Simulation summary

crystal, space group, case, functional, remark, result
ruthenium vacancy defect at the (210)-oriented surface of CsCl-type RuSi terminated by silicon atoms, -, "bulk-terminated, minimum-surface-energy termination", RPBE, not checked against measurements; this ideal face wouldn't be stable in equilibrium, ΔE_f^eff vs. stoichiometric bulk at 300 °C -0.20 eV
the Al vacancy on Al-terminated CsCl-type NiAl(100), -, "ideal cut, lowest-energy termination", RPBE, not checked against measurements; this ideal face wouldn't be stable in equilibrium, ΔE_f^eff vs. stoichiometric bulk at 300 °C -0.32 eV
Al3Hf, "I4/mmm, no. 139", "V_Al–V_Hf complex, D0₂₂ phase", r²SCAN, this method missed its lab check on diffusion in compounds, effective E_f of the defect in stoichiometric material at 300 °C 3.94 eV
the Al adatom on Ca-terminated C15 Al2Ca(311), -, "ideal cut, lowest-energy termination", r²SCAN, not checked against measurements; this ideal face wouldn't be stable in equilibrium, ΔE_f^eff vs. stoichiometric bulk at 300 °C 0.09 eV
Al3Sc, "Pm-3m, no. 221", substitutional Al on the Sc sublattice paired with a single Sc vacancy, r²SCAN, this method missed its lab check on diffusion in compounds, effective E_f of the defect in stoichiometric material at 300 °C 3.09 eV
NbSi2, P6222, Nb vacancy, r²SCAN, this method missed its lab check on diffusion in compounds, effective E_f of the defect in stoichiometric material at 300 °C 2.41 eV
adsorbed Si atom on C49 TiSi2(110) with Si termination, -, "terminating atoms displaced, lowest energy found at the periodicity of the truncated bulk", RPBE, "not checked against measurements; its lowest form is 2 × Si vacancy plus 3 × Si adatom; a lower form of the defect may exist; may not be converged with the cell's size; uses lower magnetic states in which it wasn't relaxed; another, rearranged cut of this plane is lower; this form of the face wouldn't be stable in equilibrium", ΔE_f^eff vs. stoichiometric bulk at 300 °C -1.11 eV
Al3V, "I4/mmm, no. 139", "vanadium self-interstitial, D0₂₂ phase", GGA-PBEsol, not checked against measurements, effective E_f of the defect in stoichiometric material at 300 °C 4.76 eV
Ru_ad on Al-terminated RuAl(210) (CsCl prototype), -, "bulk-terminated, minimum-surface-energy termination", GGA-PBEsol, not checked against measurements; its lowest form is Ru on Al's site plus Al adatom; uses lower magnetic states in which it wasn't relaxed, ΔE_f^eff vs. stoichiometric bulk at 300 °C 1.19 eV
TiSi, "Pnma, no. 62", substitutional Si on the Ti sublattice paired with a single Ti vacancy, r²SCAN, this method missed its lab check on diffusion in compounds; its lowest form is 2 × Ti vacancy plus Si interstitial; uses lower magnetic states in which it wasn't relaxed, effective E_f of the defect in stoichiometric material at 300 °C 5.70 eV
"Si adatom on Ta2Si(101) (CuAl2 prototype, Si/Ta termination)", -, "bulk-terminated, minimum-surface-energy termination", RPBE, not checked against measurements; this ideal face wouldn't be stable in equilibrium, ΔE_f^eff vs. stoichiometric bulk at 300 °C -1.35 eV
Al2Lu, "Fd-3m, no. 227", V_Al–V_Lu complex, GGA-PBEsol, the same calculation in r2SCAN missed its lab check on diffusion in compounds, effective E_f of the defect in stoichiometric material at 300 °C 3.40 eV
palladium vacancy on the Pd/Si-terminated (11-21) face of Pd2Si in the Fe2P structure, -, "terminating atoms displaced, lowest energy found at the periodicity of the truncated bulk", r²SCAN, "not checked against measurements; the crystal distorts easily, so it may depend on the cell", ΔE_f^eff vs. stoichiometric bulk at 300 °C 0.67 eV
LuSi, Cmcm, interstitial Si, RPBE, not checked against measurements, effective E_f of the defect in stoichiometric material at 300 °C 3.17 eV
Al adatom on Al/Ti-terminated L10 TiAl(101), -, unreconstructed surface, GGA-PBEsol, not checked against measurements; may include the magnetism of the slab's underside; uses lower magnetic states in which it wasn't relaxed, ΔE_f^eff vs. stoichiometric bulk at 300 °C 1.11 eV
Ni vacancy on Al/Ni-terminated D513 Ni2Al3(01-11), -, "bulk-terminated, minimum-surface-energy termination", RPBE, not checked against measurements; this ideal face wouldn't be stable in equilibrium, ΔE_f^eff vs. stoichiometric bulk at 300 °C 0.17 eV